First-principles data

With r2SCAN, we obtain for skutterudite BaFe4Sb12 a largest atom-resolved magnetic moment of 1.48 Bohr magnetons, a magnetization of 0.00 T, a modulus of the electron spin polarization P(EF) of 0.0 % and an E(lowest non-FM order) − E(FM) of -44 meV per magnetic atom.
With r2SCAN, we obtain for triclinic K3Si3B2O10Cl (space group No. 1) an E_hull (compound itself excluded from the hull) of 22 meV per atom.
Calculations on CdI2-type MgI2 (space group P-3m1) with r2SCAN+rVV10 yield a maximum zone-center phonon frequency without the nonanalytic correction of 264 cm^-1, a Raman efficiency of the most intense line between 120 and 400 cm⁻¹ of 0.0 10⁻⁹ per cm and steradian and a total Raman scattering efficiency in the 120–400 cm⁻¹ range (excluding LO modes) of 0.0 10⁻⁹ per cm and steradian.
Calculations on cubic Cu6GeWS8 (space group No. 216) with HSE06 yield a theoretical electronic band gap of 1.68 eV.
Calculations on orthorhombic CoZrTa3Se4 (space group No. 55) with r2SCAN yield a V/N of 23.9 Å3/atom.
Calculations on AcSn2 (space group Cmcm) with PBE yield a V/N of 33.3 Å3/atom.
With r2SCAN, we obtain for hexagonal LuSF (space group No. 194) a magnetic moment of 0.00 μB per atom.
With PBEsol with the coupling to phonons, we obtain for cubic SrAcTl2 (space group No. 225) an electronic heat capacity coefficient γel of 14.10 mJ/(mol K²).
With Boltzmann transport at a constant relaxation time (r2SCAN's bands fitted to HSE06's, with spin-orbit coupling), we obtain for Y2SiCl2 (space group R-3m) (temperature: 600, bands: hse06) an undoped Seebeck coefficient at 600 K of -222 uV/K.
Calculations on LiBF4 (space group I41/amd) with r2SCAN+rVV10 yield a lowest optic-mode frequency ω_opt,min of 64 cm^-1, a highest Γ-point phonon frequency including LO–TO splitting of 1218 cm^-1 and an in-phase vibration frequency of Li and its periodic replicas of 253 cm^-1.
With r2SCAN, of the electrons alone, at long wavelengths, we obtain for BiCdO2I (space group Cmcm) an optical birefringence of 0.149 and an index of refraction of 2.423.
With PBE, we obtain for orthorhombic Li3Ga8 (space group No. 71) a formation energy from the elements of -0.14 eV per atom.
With r2SCAN+rVV10, we obtain for cubic sodium tetraselenophosphate (space group No. 217) a formation energy from the elements of -0.90 eV per atom.
With r2SCAN, from the Fermi surface, we obtain for ReGa3 (space group Cmmm) a mean free-carrier plasma frequency ωpl of 0.79 eV.
Calculations on CrB-type YGe (space group Cmcm) with r2SCAN yield a transport spin polarization (negative if minority spins dominate) of 0.0 %, a lowest plasma frequency ωp along any direction of 2.02 eV, a largest plasma energy ħω_p along any direction of 5.71 eV, a ρ0λ of 18.4 10⁻¹⁶ Ω m², a ρλ product along the best axis of 8.3 10⁻¹⁶ Ω m² and a product of bulk resistivity and mean free path along the least favourable axis of 69.8 10⁻¹⁶ Ω m².
Calculations on triclinic Sb2O2BrCl (space group No. 2) with an independent-particle absorption spectrum (r2SCAN, shifted to HSE06's gap) yield an optical absorption edge taken at α = 1 μm⁻¹ of 3.50 eV, an IPA optical dielectric constant of 4.24, a νd of 17.0, a polarization anisotropy of the absorption onset of 0.87 eV, a birefringence at 350 nm of 0.767 and a refractive index at a wavelength of 350 nm of 2.48.
Calculations on trigonal potassium dithionate (space group No. 150) with HSE06 yield a theoretical electronic band gap of 7.03 eV.
With r2SCAN, on the structure from r2SCAN+rVV10, we obtain for MgZnSi2O6 orthopyroxene an optical relative permittivity at the r²SCAN level of 2.91.
With linear response in r2SCAN, we obtain for tetragonal CoCuBe2 (space group No. 139) an electron-phonon mass enhancement parameter λ at the r2SCAN level of 0.26.
With r2SCAN, we obtain for orthorhombic Zr2NiN (space group No. 63) a V/N of 14.5 Å3/atom.
With r2SCAN with independent particles and r2SCAN's gap, where absorption reaches 1 per μm, we obtain for rhombohedral cesium hexafluorotantalate (space group No. 148) (gap: own, wavelength: 589, thickness: 500) (remark: by direct transitions alone, 0.05 eV above the indirect gap) an optical absorption edge taken at α = 1 μm⁻¹ of 7.22 eV.
Calculations on trigonal Ra4PtGa2 (space group No. 164) with r2SCAN yield a formation energy from the elements of -0.48 eV per atom.
Calculations on hexagonal lutetium chloride (space group No. 194) with HSE06+D3 yield a magnetic moment of 0.00 μB per atom.
Calculations on monoclinic copper germanium sulfide with HSE06 yield a magnetic moment of 0.00 μB per atom.